Simulation summary

Compound	Space group	System	Method	Remark	Result
V5Ru2Os	I4/mmm, #139	(213) surface plane	r²SCAN+rVV10	-	work function 4.17 eV
InZr2Te4	P2/m, #10	-	r²SCAN, from the optical spectrum	-	plasma energy of the free electrons 2.61 eV
PbLa4Se3	I4/mmm, #139	-	r²SCAN	-	bulk modulus 63 GPa
K3V3O8	P-3m1, #164	-	HSE06, on the structure from r²SCAN+U, of the electrons alone, at long wavelengths	-	birefringence 0.075; refractive index 1.892
YVO4 (yttrium orthovanadate)	I41/amd, #141	-	r²SCAN	-	lattice thermal conductivity in its best direction at 300 K by the Boltzmann equation in r2SCAN 11.48 W/(m K)
pyrophanite (MnTiO3)	R-3	-	r²SCAN+U	without scattering by spins	lattice thermal conductivity along a at 300 K by the Boltzmann equation in r2SCAN+U 8.76 W/(m K); lattice thermal conductivity along b at 300 K by the Boltzmann equation in r2SCAN+U 8.76 W/(m K); lattice thermal conductivity along c at 300 K by the Boltzmann equation in r2SCAN+U 7.48 W/(m K); lattice thermal conductivity in its best direction at 300 K by the Boltzmann equation in r2SCAN+U 8.76 W/(m K); mean lattice thermal conductivity with one isotope of each element at 300 K by the Boltzmann equation in r2SCAN+U 8.35 W/(m K)
HgCd2Te2Se	Cmc21, #36	-	r²SCAN+rVV10	-	density 6.46 g/cm³; energy above competing phases 35 meV/atom; cohesive energy 2.29 eV/atom
Er4Sb3	I-43d, #220	-	r²SCAN+rVV10, Reuss's bound at 300 K	-	Reuss bulk modulus at 300 K by r2SCAN with dispersion forces 73.8 GPa